First-principles data

With DFT-PBEsol, we obtain for a neutral vacancy on the Nb sublattice (site 5 of 6) in triclinic Nb6WC2N5 (space group P1) (28-site supercell) a density of states within about 0.4 eV of the Fermi energy of 0.330 states/eV per atom.